[r2SCAN+rVV10] CsK4AuBi2 (P63/mmc): crystal density = 4.48 g/cm^3
[r2SCAN meta-GGA] Au5Zn7 (C2/m): spectral extent of optical hyperbolicity = 0.00 eV, average interband contribution to Im(ε) in the 800–2500 nm range = 54
[r2SCAN meta-GGA] intermetallic HfTiNb (C2/m): plasma frequency ω_p = 3.47 eV, r.m.s. Fermi speed = 2.92 ×10⁵ m/s, ρ_0λ product = 12.8 ×10⁻¹⁶ Ω m², smallest intraband plasma frequency = 3.12 eV, ω_p,max = 3.96 eV, resistivity × MFP along the best axis = 10.4 ×10⁻¹⁶ Ω m²
[r2SCAN+U] CaCrO3 (Pnma): bulk modulus = 194 GPa [measured: bulk modulus 189 GPa (perovskite, 298 K, high-pressure x-ray diffraction)]
[r2SCAN+rVV10] InRuF6 (C2/m): m_e* = 45.00 m_e
[r2SCAN meta-GGA] intermetallic ScNi2Al5 (I4/mmm): heat of formation = -0.57 eV/atom
[r2SCAN meta-GGA] Pt3CuAg2 (P-3m1): ε_2^inter(0.5 eV) = 40, ε_2^inter(0.75 eV) = 38, ε_2^inter(1 eV) = 34, ε_2^inter(1.25 eV) = 24, ε_2^inter(1.5 eV) = 19, ε_2^inter(2 eV) = 15
[r2SCAN meta-GGA] Co5Si3 (P63/mcm): ε_2^inter(0.5 eV) = 45, ε_2^inter(0.75 eV) = 22, ε_2^inter(1 eV) = 18, ε_2^inter(1.25 eV) = 19, ε_2^inter(1.5 eV) = 20, ε_2^inter(2 eV) = 19
[r2SCAN+rVV10] La4SbAs2Te (P2/m): C46 = 20.7 GPa
[r2SCAN meta-GGA] intermetallic Zr2Zn3Al (P63/mmc): Zr 4d PDOS per atom integrated over occupied states = 3.4, occupied Zr 4d band centre relative to E_F = -1.60 eV, Zn 3d PDOS per atom integrated over occupied states = 9.9, occupied Zn 3d band centre relative to E_F = -7.43 eV, Al 3p PDOS per atom integrated over occupied states = 3.1, occupied Al 3p band centre relative to E_F = -3.07 eV
[r2SCAN meta-GGA] intermetallic Ni4RhGa5 (P4/mmm): average Bader volume of Ni = 12.1 Å3, average Bader volume of Rh = 16.1 Å3, average Bader volume of Ga = 11.6 Å3
[r2SCAN meta-GGA] barium calcium gold oxide (Ba2CaAuO6) (Fm-3m): absorption cross section per unit volume of a small sphere in water from 400 to 700 nm = 1.2 μm²/μm³, absorption cross section per unit volume of a small sphere in water from 700 to 1350 nm = 5.2 μm²/μm³
[r2SCAN + SOC] C6H9ClN2O6S (P21): energy separation of the spin-split valence bands = 0.00 meV, conduction band spin-splitting energy = 0.00 meV
[r2SCAN meta-GGA] RbHS2O7 (P21/c): C44 = 7.8 GPa, C55 = 11.3 GPa, C66 = 6.4 GPa, C15 = -2.8 GPa, C25 = 3.0 GPa, C35 = 4.9 GPa
[r2SCAN meta-GGA] intermetallic Y2Pd9Zn (P4/mmm): heat of formation = -0.68 eV/atom
[r2SCAN meta-GGA] intermetallic Ag2Au3In2 (C2/m): Ag 4d PDOS per atom integrated over occupied states = 9.8, occupied Ag 4d band centre relative to E_F = -5.12 eV, Au 5d PDOS per atom integrated over occupied states = 9.7, occupied Au 5d band centre relative to E_F = -4.78 eV, In 5s PDOS per atom integrated over occupied states = 1.3, occupied In 5s band centre relative to E_F = -6.00 eV
[r2SCAN meta-GGA] strontium palladium zinc boride (Sr2Pd6ZnB) (R-3m): Pd quadrupolar coupling magnitude = 123 MHz, highest Pd NQR frequency = 36.4 MHz, principal EFG component V_zz at the Zn site = -8.10 ×10²¹ V/m², η of the EFG at Zn = 0.00, Zn quadrupolar coupling magnitude = 23.9 MHz, highest Zn NQR frequency = 7.17 MHz
[r2SCAN+rVV10] KAgUSe3 (Cmcm): m_e*[100] = 2.1 m_e, electron effective mass along the c axis = 9.0 m_e, electron effective mass along b = 14 m_e
[HSE06 hybrid DFT] francium molybdenum fluoride (Fr3MoF6) (Fm-3m): calculated E_g (direct) = 3.13 eV
[r2SCAN meta-GGA] barium nickel silicide (Ba2NiSi3) (P-62m): plasma frequency ω_p = 2.69 eV, r.m.s. Fermi speed = 3.96 ×10⁵ m/s, ρ_0λ product = 30.1 ×10⁻¹⁶ Ω m², smallest intraband plasma frequency = 1.35 eV, ω_p,max = 4.25 eV, resistivity × MFP along the best axis = 13.4 ×10⁻¹⁶ Ω m²
[HSE06 hybrid DFT] C2H12CuN8O8 (C2/c): calculated E_g (direct) = 3.08 eV
[r2SCAN+U] Fe5Sn(PO4)6 (R3): energy separation to the next valence band of the same spin = 1.06 eV, energy distance to the opposite-spin VBM = 1.07 eV
[r2SCAN shifted to the HSE06 gap] BaTbIO6 (P312): n_o(589 nm) = 1.82, RI at 589 nm (along c) = 1.76
[r2SCAN meta-GGA] intermetallic Y3NiCu3 (C2/m): mean atoms-in-molecules (AIM) charge on Y = 1.55 e, mean atoms-in-molecules (AIM) charge on Ni = -1.05 e, mean atoms-in-molecules (AIM) charge on Cu = -1.20 e